{"compound": "Rb₂AgNbS₄ (rubidium silver niobium sulfide)", "space_group": "Fddd, No. 70", "system": "(010)-oriented surface, 16.9 Å film", "method": "DFT-r2SCAN", "E_surf [J m⁻²]": 0.24}
{"compound": "CaZnSbH", "space_group": "R-3m", "system": "(11-20) surface, 8.6 Å film", "method": "MACE-MPA-0 (machine-learned potential)", "E_surf [J m⁻²]": 0.48}
{"compound": "Hf₄GePN₂(11-20)", "space_group": "P-6m2, No. 187", "system": "6.6 Å film", "method": "DFT-r2SCAN", "E_surf [J m⁻²]": 1.87}
{"compound": "Si₅C₃(11-20)", "space_group": "P3m1, No. 156", "system": "6.3 Å film", "method": "DFT-HSE06", "remark": "doubtful: it includes the strain energy of another functional's geometry", "E_surf [J m⁻²]": 1.54}
{"compound": "intermetallic IrNi₅Zn₄(110)", "space_group": "P4/mmm, No. 123", "system": "3.7 Å film", "method": "DFT-HSE06", "remark": "doubtful: it includes the strain energy of another functional's geometry", "E_surf [J m⁻²]": 1.78}
{"compound": "Ba₂SbSnP(010)", "space_group": "P2₁/m, No. 11", "system": "9.2 Å film", "method": "MS-PBEl", "remark": "doubtful: it includes the strain energy of another functional's geometry", "E_surf [J m⁻²]": 0.39}
{"compound": "intermetallic MnCoGa(110)", "space_group": "I4mm, No. 107", "system": "10.4 Å film", "method": "DFT-r2SCAN", "E_surf [J m⁻²]": 1.56}
{"compound": "Ti2Ru5Al3", "space_group": "P2/m", "system": "(110) surface, 8.3 Å film", "method": "DFT-PBEsol", "E_surf [J m⁻²]": 3.01}
{"compound": "TlO₃Cl(11-20)", "space_group": "R3m, No. 160", "system": "11.9 Å film", "method": "HSEsol", "remark": "doubtful: it includes the strain energy of another functional's geometry", "E_surf [J m⁻²]": 0.12}
{"compound": "IrAsTe(100)", "space_group": "P2₁/c, No. 14", "system": "12.4 Å film", "method": "DFT (LDA)", "remark": "doubtful: it includes the strain energy of another functional's geometry", "E_surf [J m⁻²]": 1.03}
{"compound": "intermetallic WCr(001)", "space_group": "P4/nmm, No. 129", "system": "6.0 Å film", "method": "DFT-r2SCAN", "E_surf [J m⁻²]": 4.03}
{"compound": "CoSn2", "space_group": "I4/mcm", "system": "(100) surface, 12.6 Å film", "method": "GAM", "remark": "doubtful: it includes the strain energy of another functional's geometry", "E_surf [J m⁻²]": 1.23}